DFT results

RPBE//r2SCAN+rVV10 predicts that the removal of one surface atom as LaBr3(g) on rearranged hydroxyl-terminated (OH) hexagonal La<sub>2</sub>O<sub>3</sub>(0001) slab in which Br atoms replace 5.0 OH groups per nm² (1.20 nm² cell) (remark: not checked against measurements; a rebuilt layer, which a real surface needn't reach; an upper bound) has a removal energy at the easiest site found, with any ligands taken from the surface of 3.37 eV.
HSE06 ΔSCF on r2SCAN+rVV10 geometries predicts that an O atom (in C2F3O2; bonded to C; accepting an H bond from O) of the adsorbed product of the step OH* + CF3COOH → O2CCF3* + H2O on SnO<sub>2</sub>(110) (rutile), hydroxylated, with 4.7 terminal OH/nm² and 4.7 bridging OH/nm² (coverage 0.78 per nm²) (remark: its lab check passed, but had no case like this; the product may have lower forms) has a BE(O 1s) relative to E<sub>vac</sub> of the surface prior to adsorption (single-line experimental calibration) of 537.42 eV and an O 1s core-level shift with respect to the substrate line of 1.38 eV.
rev-vdW-DF2 on r2SCAN+rVV10 geometries predicts that the reaction B-N + H2S → B-SH + H-N of one molecule with one B-N bond in sp²-bonded amorphous BN (at one 1.46 Å bond picked as typical, with the attacked B bonded to 3 N, and the leaving N to 3 B at angles of 121° and 129° to the bond) (remark: the same calculation in r2SCAN+rVV10 missed its lab check on reaction energies; the glass is a bond-switching model) has a reaction energy ΔE referenced to the isolated molecule and the bare glass, negative if favorable of 0.43 eV.
r²SCAN predicts that one impact of a neutral 75 eV Ar atom on (100)-oriented Si slab with a 2×1 reconstruction and every dimer atom singly terminated by Br (incident along the normal, aimed at a point 0.1 Å from the highest atom, which is Br, on a line that passes 0.10 Å from Br 2.1 Å above the top and 0.70 Å from Si at the top, slab at 0 K) (remark: not checked against measurements; the slab is thin for this impact; not converged with the k-mesh; one trajectory, not a mean) has a lasting change in total energy on going from the undisturbed target and free incident particle to the relaxed target plus any departed particles at rest of 16.77 eV.
RPBE at r2SCAN's lattice predicts that a Mg–H defect pair (Mg<sub>Ti</sub>–H<sub>i</sub>) in rutile (titanium dioxide) (charge -1, C1 symmetry) (remark: the perfect host has unstable modes in r2SCAN) has a length of the defect's H-O bond of 0.981 Å and a H···O distance from the defect H atom to the nearest acceptor it points toward of 2.055 Å.
HSE06-D3(BJ)//r2SCAN+rVV10 gives the reaction Ga(C2H5)3(g) → Ga(C2H5)2* + C2H5* (dissociative adsorption; Ga(C2H5)2 goes to the Sb atom and C2H5 to the In atom) at two bonded surface atoms (bare In and bare Sb) on clean InSb(110) (1.80 nm² cell) (remark: r2SCAN+rVV10 missed its lab check on barriers) an E<sub>a</sub> from the adsorbed state of 0.27 eV, a ΔE‡ measured from the infinitely separated reactants of -0.82 eV, a reverse activation barrier E<sub>a</sub>(rev) of 0.51 eV and a max(E<sub>j</sub> − E<sub>i</sub>) over all states i and later states j of the reaction path of 0.27 eV.
LDA gives flat-held layered hexagonal Al<sub>0.75</sub>Sc<sub>0.25</sub>N containing P substituents on 2.08% of anion sites (stress-free, one quasi-random Al36Sc12PN47 cell) (remark: not checked against measurements) an energy difference from the wurtzite phase, E − E<sub>wurtzite</sub> of 107.9 meV per formula unit.
ωB97X-D3(BJ) gives the transition state of the gas-phase ligand exchange Cu(dmap)2 + Al(CH3)3 → Cu(dmap)(CH3) + Al(dmap)(CH3)2 (doublet path; dmap: 1-dimethylamino-2-propoxide) a breaking Cu–O bond length of 2.26 Å, a Cu-O Mayer bond order (breaking bond) of 0.23, a breaking Al–C bond length of 2.17 Å, an Al-C Mayer bond order (breaking bond) of 0.52, a Cu-C distance (forming bond) of 2.11 Å and a Mayer bond index for the forming Cu-C bond of 0.63.
r²SCAN gives amorphous indium hafnium zinc oxide (In:Hf:Zn = 3:1:2 in atomic ratio) with interstitial hydrogen (145-atom sample no. 1) (remark: a learned potential made the glass; the activation energy is too high, to judge by measurements on In-Ga-Zn oxides) a long-range migration barrier from the lowest-energy site, charge state +1 of 1.15 eV.
r2SCAN on r2SCAN+rVV10 geometries predicts that a C atom (bonded to 3 H and Al; C-Al 1.98 Å) of intact adsorbed AlMe2(OiPr) on hydroxylated monoclinic ZrO<sub>2</sub>(-111) surface (4.5 bridging OH/nm²) (coverage 0.75 per nm²) (remark: a bond of the surface opens) has a C Bader charge (ground state) of -0.64 e, a Bader atomic charge q(C) in the core-hole final state, hole charge counted of -1.33 e and an extra electrons in the adsorbate's Bader volumes with the core hole relative to the ground state (overestimate of charge transfer) of 0.11.
optB88-vdW//rev-vdW-DF2 gives the decomposition of surface-bound CH<sub>3</sub>CH to surface-bound CH<sub>3</sub> and CH on aluminum-terminated NiAl(100) (remark: not checked against measurements) a ΔE<sub>r</sub> (each adsorbed species calculated separately) of -0.45 eV.
HSE06 gives a near-interface V_C at SiO<sub>2</sub>/4H-SiC(1-100) (2.1 Å into the 4H-SiC from interface 2, at a site bonded to 4 Si) (remark: one site in one model) a spin-only total magnetic moment of the supercell, charge state -2 of 0.00 μ_B and a minimum Si–Si distance across the vacancy (q = -2) of 2.33 Å.
harmonic transition-state theory on r2SCAN+rVV10//rev-vdW-DF2 predicts that O loss from adsorbed HCOOH to give CHOH* and O* on Rh(211) after preadsorption of 1.7 C5H5 per nm² (1.78 nm² cell) (remark: the same calculation in rev-vdW-DF2 missed its lab check on clean surfaces' barriers; the barrier may be too high, as the path starts above the reactants' lowest state; the search may have missed a lower arrangement of the layer; the slab's lower magnetic state isn't used) has a 200 °C forward rate constant, log10(k/s⁻¹) of 1.1, a 300 °C forward rate constant, log10(k/s⁻¹) of 3.0, a 400 °C forward rate constant, log10(k/s⁻¹) of 4.3 and a log10 of the reverse rate coefficient in s⁻¹ per surface site at 300 °C, for unit coverages of the reacting species of 0.6.
r2SCAN on HSE06 geometries gives a S–vacancy defect pair (S<sub>P</sub>–V<sub>Ga</sub>) in zincblende gallium phosphide (F-43m, cubic) (charge -1, spin 1/2, about Cs symmetry, nucleus: S with 3 Ga at 2.34 to 2.35 Å, part of the defect, 3.77 Å from the atom with the most spin) (remark: the isotropic part lacks core polarization) an isotropic ³³S hyperfine constant of -0.43 MHz and a dipolar part T of the ³³S hyperfine tensor (A∥ = A<sub>iso</sub> + 2T) of 0.35 MHz.
RPBE//rev-vdW-DF2 predicts that the Si<sub>3</sub>H<sub>8</sub> adsorbate on the silicon-terminated (10-12) face of TaSi<sub>2</sub> already covered by 11.8 additional silicon atoms per square nanometer (1.53 nm² cell) (remark: the same calculation in rev-vdW-DF2 missed its lab check on clean surfaces) has an E<sub>ads</sub> (negative if bound) of 0.45 eV.
r2SCAN molecular dynamics gives the recoil ejection of F from the surface of fluorinated monoclinic HfO2(001), with 7.6 bridging F per nm², then modified (added HF: 0.9 per nm²) (kick along the outward normal to the F atom, which has 1 F-Hf bond to the surface and is outermost, 1.06 nm² cell at 0 K, one trajectory after a recoil of 8.155 eV) (remark: the fragment may still share charge with the slab where its flight was stopped) a rise in potential energy 58.06 fs into the simulation of 5.80 eV.
harmonic transition-state theory on optB88-vdW//rev-vdW-DF2 predicts that the reaction MoHCp(CO)3* → MoCp(CO)3* + H* on Mo(110) precovered with 1.7 (Cp) per nm² (1.75 nm² cell) (remark: the same calculation in rev-vdW-DF2 missed its lab check on clean surfaces' barriers; may be too fast, as any rise to the separated fragments isn't counted) has a log10 of the reactive sticking probability at 300 °C, assuming no blocking by the layer of 0.0.
r2SCAN+rVV10 predicts that ferroelectric t-BaTiO<sub>3</sub>(001) (P4mm) between (001)-oriented chromium plates with no voltage across them (16 cation planes thick, ending in TiO2 below and BaO above, bcc Cr strained to fit the film, abrupt single-domain model, polarized away from the top interface, reached by spontaneous reversal from the opposite polarity) (remark: not checked against measurements) has a through-thickness strain in the middle of the film relative to bulk strained to the same in-plane lattice of 0.1 % and a mean bulk cation–anion polar displacement along the out-of-plane direction of 0.14 Å.
r2SCAN+rVV10 predicts that the reaction O-H* + In(acac)3 → O-In(acac)2* + Hacac (first ligand exchange) on hydroxylated Al<sub>2</sub>O<sub>3</sub>(0001) of the α phase, with 15.3 bridging OH groups per nm² (1.37 nm² cell) (remark: crowded by its periodic images) has a transition-state shift in the cell's outward dipole with respect to the surface before the reaction step of 0.13 e Å, a Hirshfeld atomic charge q of the H reaction center at the transition state of 0.11 e and a Hirshfeld atomic charge q of the In reaction center at the transition state of 0.69 e.
PBEsol ΔSCF on r2SCAN+rVV10 geometries predicts that a C atom (in C6H16O4V; bonded to 3 H and C; one of 4 alike) of the adsorbed product of the step O-VO(OiPr)2* + H2O → O-V(OH)2(OiPr)2* (earlier: VO(OiPr)3 binds at O-H and loses OiPr as iPrOH) on SiO<sub>2</sub>(101) (α-cristobalite, single SiOH: 4.9 nm⁻²) (coverage 0.61 per nm²) (remark: not checked against measurements; the product may have lower forms) has a core-level C 1s binding-energy shift (relative to C bonded to 3 H and C in gaseous VO(OiPr)3) of -0.23 eV.
r2SCAN+rVV10//rev-vdW-DF2 predicts that HI on Al/Ir-terminated IrAl(110) with 4.9 preadsorbed I atoms/nm² (1.02 nm² cell) (remark: the same calculation in rev-vdW-DF2 missed its lab check on clean surfaces) has an E<sub>ads</sub> (negative if bound) of -0.61 eV and a change in adsorbate binding energy from the clean surface (positive = weakened, negative = strengthened) of 0.14 eV.
HSE06 gives interstitial Ru in Ga7AlAs8 (F-43m) (an ordered alloy) (remark: a lower state may be missing; this method missed its lab check) a lowest stable charge state q of 0.00 e.
detailed balance with unit sticking on optB88-vdW//rev-vdW-DF2 predicts that AlI3 adsorbed on Al/Cu-terminated θ-CuAl2(101) (remark: the same calculation in rev-vdW-DF2 missed its lab check on binding energies) has a log10(k<sub>des</sub>/s⁻¹) at 200 °C of -3.4, a log10(k<sub>des</sub>/s⁻¹) at 300 °C of 0.1 and a log10(k<sub>des</sub>/s⁻¹) at 400 °C of 2.5.
RPBE predicts that a Ge dangling bond (backed by two Ge and one O) near the interface of HfO2 on Ge(001) (0.4 Å into the Ge from interface 2, the lower (001) face of Ge against HfO2, total charge 0, reaction: Ge• + H2O → Ge-OH + H) (remark: one path at one site in one model; the released atom ends up bonded, not free; may include a change elsewhere in the stack; more than one step, with one saddle converged; not checked against measurements) has an apparent activation energy relative to the separated neutral dangling bond and gas-phase H<sub>2</sub>O of 1.48 eV.